Simulation summary

crystal & symmetry & functional & volume [Å³/atom] \\
\hline
BiAsSe3 & R3m & r²SCAN+D4 & 26.0 \\
Mo3NbSe8 & P-6m2 & rev-vdW-DF2 & 20.8 \\